Simulation summary

Formula	System	Method	Remark	Lower limit of log10 of the uptake-rate ratio Mo(110)/SiO2 at 350 °C	Upper end of the range of log10(rate on Mo(110) / rate on SiO2) for uptake at 350 °C
clean molybdenum (110) versus OH-terminated amorphous SiO2 (4.1 OH/nm²)	initial uptake of HfCl4 after the inhibitor 3-hexyne (100 Pa; a layer with a one-molecule gap in each cell wherever it stays), precursor pressure of 10 Pa	transition-state theory on optB88-vdW//r2SCAN+rVV10 (no better than guessing on published processes)	r2SCAN+rVV10 missed its lab check on sticking probabilities; first steps on ideal surfaces, not a film's selectivity; one patch of a glass that a learned potential made; the limits are for a further step that takes 1 s or no time; the slab has a lower form; this approach missed its lab check on selectivity; uptake on Mo(110) is rough	-4.0	-3.0